Calculated properties

crystal, space group, system, functional, lowest optical phonon at the zone centre (negative if imaginary) [cm⁻¹]
tetragonal Ag2TeI4, I4/m, +1.6% biaxial strain parallel to (100), r2SCAN, 31.31